With PBEsol, we obtain for GaB2As3 [Cmc2_1, orthorhombic] a mixing energy relative to BAs and GaAs in the P63mc structure of 83.48 meV/atom. Calculations on Ga2BAs3 [Cmc2_1, orthorhombic] with PBEsol yield a mixing energy relative to BAs and GaAs in the P63mc structure of 62.11 meV/atom.